Computed values

Compound	Case	Theory	Remark	Lower limit of the log10 uptake rate ratio (bare Ge/SiO2) at 400 °C	Lower limit of the log10 uptake rate ratio (bare Ge/SiO2) at 500 °C	Lower limit of the log10 uptake rate ratio (bare Ge/SiO2) at 600 °C	Upper limit of the log10 uptake rate ratio, bare Ge vs. SiO2, at 400 °C	Upper limit of the log10 uptake rate ratio, bare Ge vs. SiO2, at 500 °C	Upper limit of the log10 uptake rate ratio, bare Ge vs. SiO2, at 600 °C
bare Ge(100), with buckled dimers (p(2×2)) versus amorphous SiO2 with 4.1 OH per nm²	initial uptake of GeH4 with no inhibitor, precursor at 10 Pa	transition-state theory on optB88-vdW//r²SCAN+rVV10 (no better than guessing on published processes)	r2SCAN+rVV10 missed its lab check on sticking probabilities; first steps on ideal surfaces, not a film's selectivity; one patch of a glass that a learned potential made; the limits are for a further step that takes 1 s or no time; the reference surface relaxed to a lower form; the slab has a lower form; this approach missed its lab check on selectivity; uptake on bare Ge may be too low	5.7	3.4	1.7	7.7	6.8	6.1